Simulation summary

We ran r²SCAN+rVV10 on I4/mmm NbPd3(101) on P-3m1 HfS2(0001) (remark: this method failed a lab check: work of separation) and found that its interfacial work of separation is 1.85 J/m2.

We ran r²SCAN+rVV10 on hexagonal MoSe2 (0001) on an orthorhombic RuSb2 (010) substrate and found that its interfacial work of separation is 0.36 J/m2, its closest atomic contact across the interface is 3.40 angstrom and its interface dipole potential step ΔV is 0.08 eV.

When TiSi2 (010) (Cmcm) on a hexagonal InN (10-10) substrate is calculated with r²SCAN+rVV10 (remark: this method failed a lab check: work of separation), the interfacial work of separation is 2.68 J/m2.

We ran r²SCAN+rVV10 on double perovskite Ca3WO6 (001) on a cubic Li2Se (110) substrate and found that its interfacial work of separation is 0.96 J/m2, its closest atomic contact across the interface is 1.87 angstrom and its interface dipole potential step ΔV is -1.21 eV.

We ran r²SCAN+rVV10 on Nb(110) on CeO2(110) (fluorite structure) (remark: this method failed its lab check) and found that its interfacial work of separation is 2.61 J/m2, its work of adhesion (limited to the metal's work of cohesion) is 2.61 J/m2 and its equilibrium contact angle is 87 degrees.

When rhombohedral SrSn2As2 (0001) on an orthorhombic CaAg (001) substrate is calculated with r²SCAN+rVV10, the interfacial work of separation is 1.05 J/m2, the closest atomic contact across the interface is 2.73 angstrom and the work function of the film minus that of the substrate is 0.67 eV.

When rhombohedral Ti5Al2C3 (0001) on a hexagonal WC (10-11) substrate is calculated with r²SCAN+rVV10, the interfacial work of separation is 4.77 J/m2, the closest atomic contact across the interface is 2.34 angstrom and the work function of the film minus that of the substrate is 0.58 eV.

We ran r²SCAN+rVV10 on pyrite-type PdAs2 (100) on a tetragonal Cu2CdSiTe4 (001) substrate (remark: this method failed a lab check: work of separation) and found that its interfacial work of separation is 0.79 J/m2.